free-standing (010) slab of polar orthorhombic (Pca21) ZrO2 with 6 cation layers, strontium substituted for zirconium in the second cation layer, 1 Sr and 1 oxygen vacancy per 54 Å² (2×1) cell, bare surfaces, polar axis along c
functional: r²SCAN+rVV10
remark: not checked against measurements; the k-mesh can miss a band edge
E_vac − E_VBM at the surface closest to the dopants: 7.23 eV
ionization potential on the side away from the dopants: 8.04 eV
E_vac − E_CBM at the surface near the dopants: 3.24 eV
EA (far face): 4.05 eV
calculated band gap E_g (counting any surface states): 4.0 eV

substrate-free Hf0.5Zr0.5O2 film 6 cation layers thick, cut parallel to the (001) plane of the antipolar Pbca crystal, indexed on a 10.0 × 5.2 × 5.1 Å cell, Hf and Zr in alternate planes, bare, doped with 1 Si for Hf per 53 Å² cell, dopants in the outermost cation layer
functional: one-shot HSE06 on r²SCAN+rVV10 orbitals and geometries
remark: not checked against measurements; the k-mesh can miss a band edge
E_vac − E_VBM at the surface closest to the dopants: 7.99 eV
ionization potential on the side away from the dopants: 7.83 eV
E_vac − E_CBM at the surface near the dopants: 2.87 eV
EA (far face): 2.71 eV
calculated band gap E_g (counting any surface states): 5.1 eV

a free-standing (0001) film of 6 cation layers cut from wurtzite (P63mc) GaN, 2×2 cell, with 3 × (OH⁻ added on the positive face and H⁺ added on the negative face) per 35 Å² cell
functional: r²SCAN+rVV10
remark: the same calculation in HSE06 missed its lab check; sensitive to the arrangement of H; the k-mesh can miss a band edge
bulk-referenced ionization potential of the positively polarized surface: 5.13 eV

unsupported orthorhombic TiO2(100) film (α-PbO2 type, Pbcn, 6 cation layers), H2O adsorbed on both surfaces at 3 per 27 Å² each, indexed to lattice parameters 4.5, 5.5 and 4.9 Å
functional: one-shot HSE06 on r²SCAN+rVV10 orbitals and geometries
remark: this method missed its lab check; some molecules are loosely bound and turn easily; sensitive to the arrangement of H; the k-mesh can miss a band edge
ionization energy from the bulk VBM averaged over both surfaces: 7.99 eV

free-standing (010) slab of polar orthorhombic (Pca21) Hf0.5Zr0.5O2 with 6 cation layers, polar axis c, Hf and Zr in alternate planes, 2×1 cell, bare, doped with 2 La for Hf and 1 O vacancy per 53 Å² cell, dopants in the second cation layer
functional: one-shot HSE06 on r²SCAN+rVV10 orbitals and geometries
remark: not checked against measurements; includes a move of the O vacancy to the surface; the k-mesh can miss a band edge
E_vac − E_VBM at the surface closest to the dopants: 8.15 eV
ionization potential on the side away from the dopants: 8.87 eV
E_vac − E_CBM at the surface near the dopants: 2.87 eV
EA (far face): 3.59 eV
calculated band gap E_g (counting any surface states): 5.3 eV

free-standing 4-cation-layer film of hexagonal P-3m1 La2O3 with (0001) faces, indexed using lattice parameters 3.9, 3.9 and 6.1 Å, 2×2 simulation cell, 1 NH3 per 53 Å² added to each of the two surfaces
functional: r²SCAN+rVV10
remark: the same calculation in HSE06 missed its lab check; sensitive to the arrangement of H; the k-mesh can miss a band edge
ionization energy from the bulk VBM averaged over both surfaces: 4.57 eV

(100)-oriented freestanding β-Ga2O3 (C2/m) film 6 cation layers thick, indexed on a 12.2 × 3.0 × 5.8 Å cell, 2×1 cell, bare, doped with 2 N for O and 1 O vacancy per 35 Å² cell, dopants in the second cation layer
functional: r²SCAN+rVV10
remark: not checked against measurements; the k-mesh can miss a band edge
E_vac − E_VBM at the surface closest to the dopants: 5.94 eV
ionization potential on the side away from the dopants: 7.13 eV
E_vac − E_CBM at the surface near the dopants: 3.99 eV
EA (far face): 5.18 eV
calculated band gap E_g (counting any surface states): 1.9 eV

a free-standing (101) film of 6 cation layers cut from tetragonal (P42/nmc) Hf0.5Zr0.5O2, indexed on a 3.6 × 3.6 × 5.2 Å cell, Hf and Zr in alternate planes, 1×2 cell, bare, doped with 2 Y for Hf and 1 O vacancy per 90 Å² cell, dopants in the outermost cation layer at the face with the lower vacuum level before doping
functional: r²SCAN+rVV10
remark: not checked against measurements; the doped film is only metastable; the k-mesh can miss a band edge
ionization energy of the face with the higher pre-doping vacuum level: 7.30 eV
E_vac − E_VBM at the face with the lower vacuum level before doping: 6.89 eV
electron affinity on the side that had the higher vacuum level in the undoped film: 2.71 eV
E_A at the face with the lower vacuum level prior to doping: 2.30 eV
calculated band gap E_g (counting any surface states): 4.6 eV

unsupported orthorhombic GeO2(001) film (α-PbO2 type, Pbcn, 6 cation layers), indexed using lattice parameters 4.3, 5.3 and 4.8 Å, 2×1 simulation cell, 5 H2O per 46 Å² added to each of the two surfaces
functional: one-shot HSE06 on r²SCAN+rVV10 orbitals and geometries
remark: not checked against measurements; some molecules are loosely bound and turn easily; sensitive to the arrangement of H; the k-mesh can miss a band edge
average ionization potential of the two surfaces: 8.19 eV
mean electron affinity of the two faces: 3.83 eV
calculated band gap E_g (counting any surface states): 4.4 eV

free-standing (100) slab of polar orthorhombic (Pca21) Hf0.5Zr0.5O2 with 6 cation layers, P along c, Hf and Zr in alternate planes, 1×2 periodicity, bare slab, doping 2 Nd_Hf and 1 V_O per 51 Å², dopant sites in the first cation layer at the face with the lower vacuum level before doping
functional: one-shot HSE06 on r²SCAN+rVV10 orbitals and geometries
remark: not checked against measurements; the doped film is only metastable; the k-mesh can miss a band edge; 4f levels left out
ionization energy of the face with the higher pre-doping vacuum level: 8.36 eV
E_vac − E_VBM at the face with the lower vacuum level before doping: 6.48 eV
electron affinity on the side that had the higher vacuum level in the undoped film: 3.82 eV
E_A at the face with the lower vacuum level prior to doping: 1.94 eV
calculated band gap E_g (counting any surface states): 4.5 eV

isolated slab with 6 metal-atom layers built from bulk P21/c ZrO2 in the (-111) orientation, bare, doped with 1 N for O and 1 F for O per 44 Å² cell, dopants in the outermost cation layer
functional: one-shot HSE06 on r²SCAN+rVV10 orbitals and geometries
remark: not checked against measurements; the k-mesh can miss a band edge
E_vac − E_VBM at the surface closest to the dopants: 7.15 eV
ionization potential on the side away from the dopants: 7.45 eV
E_vac − E_CBM at the surface near the dopants: 2.22 eV
EA (far face): 2.52 eV
calculated band gap E_g (counting any surface states): 4.9 eV

isolated slab with 6 metal-atom layers built from bulk P21/c ZrO2 in the (-111) orientation, no adsorbates, 1 Al substituting for Zr and 1 F substituting for O per 44 Å² supercell, dopants in the second cation plane
functional: r²SCAN+rVV10
remark: not checked against measurements; the k-mesh can miss a band edge
E_vac − E_VBM at the surface closest to the dopants: 6.89 eV
ionization potential on the side away from the dopants: 6.84 eV
E_vac − E_CBM at the surface near the dopants: 2.98 eV
EA (far face): 2.93 eV
calculated band gap E_g (counting any surface states): 3.9 eV

free-standing (101) slab of polar orthorhombic (Pca21) HfO2 with 8 cation layers, polar axis ∥ c, 1 O_ads (peroxide)/36 Å² on each face
functional: one-shot HSE06 on r²SCAN+rVV10 orbitals and geometries
remark: this method missed its lab check; it may have no barrier to the lower form; only metastable; the k-mesh can miss a band edge
bulk-referenced ionization potential of the positively polarized surface: 6.90 eV

isolated slab with 6 metal-atom layers built from bulk P21/c HfO2 in the (-111) orientation, adsorbate-free, 1 Mg substituted for Hf and 1 O removed per 44 Å² cell, Mg one cation layer below the outermost
functional: r²SCAN+rVV10
remark: not checked against measurements; includes a move of the O vacancy to the surface; the k-mesh can miss a band edge
E_vac − E_VBM at the surface closest to the dopants: 6.09 eV
E_vac − E_CBM at the surface near the dopants: 2.05 eV
EA (far face): 2.81 eV

free-standing (101) slab of tetragonal (P42/nmc) Hf0.5Zr0.5O2 with 6 cation layers, Miller indices w.r.t. a = 3.6, b = 3.6, c = 5.2 Å, alternating Hf/Zr planes, clean, 1 V_O and 1 Be_Hf per 45 Å², dopants in the outermost cation plane
functional: r²SCAN+rVV10
remark: not checked against measurements; the doped film is only metastable; the k-mesh can miss a band edge
E_vac − E_VBM at the surface closest to the dopants: 6.53 eV
ionization potential on the side away from the dopants: 6.62 eV
E_vac − E_CBM at the surface near the dopants: 2.68 eV
EA (far face): 2.77 eV
calculated band gap E_g (counting any surface states): 3.9 eV

freestanding (110)-oriented rutile TiO2 (P42/mnm) film 6 cation layers thick, 2×1 cell, bare, 2 Dy_Ti + 1 V_O per 38 Å² cell, dopants in the second cation layer
functional: r²SCAN+rVV10
remark: not checked against measurements; the k-mesh can miss a band edge; 4f levels left out
E_vac − E_VBM at the surface closest to the dopants: 7.94 eV
ionization potential on the side away from the dopants: 7.68 eV
E_vac − E_CBM at the surface near the dopants: 5.53 eV
EA (far face): 5.27 eV
calculated band gap E_g (counting any surface states): 2.4 eV

free-standing (110) slab of tetragonal (P42/nmc) Hf0.5Zr0.5O2 with 2 cation layers, hkl for a, b, c = 3.6, 3.6, 5.2 Å, Hf and Zr on alternating planes, lateral lattice relaxed, per-area values on the as-cut area, no adsorbates
functional: one-shot HSE06 on r²SCAN+rVV10 orbitals and geometries
remark: not checked against measurements; the film left that phase as it relaxed, and what it became depends on the search; the k-mesh can miss a band edge
average ionization potential of the two surfaces: 9.44 eV
mean electron affinity of the two faces: 2.85 eV
calculated band gap E_g (counting any surface states): 6.6 eV

a free-standing (10-10) film of 6 cation layers cut from wurtzite (P63mc) AlN, 3×2 cell, bare, doped with 1 Lu for Al per 92 Å² cell, dopants in the second cation layer
functional: r²SCAN+rVV10
remark: not checked against measurements; the k-mesh can miss a band edge; 4f levels left out
E_vac − E_VBM at the surface closest to the dopants: 5.66 eV
ionization potential on the side away from the dopants: 5.85 eV
E_vac − E_CBM at the surface near the dopants: 2.61 eV
EA (far face): 2.80 eV
calculated band gap E_g (counting any surface states): 3.0 eV